Calculated properties

Ti2ReGa (Fm-3m) by DFT (r2SCAN) → atomic volume 15.2 Å³ per atom